Simulation summary

1. CuNbO3 (No. 167), -3% uniaxial deformation along [11-20], cell otherwise fixed: DFT (PBE) (remark: doubtful) hole mass (harmonic mean over directions) 2.493 m_e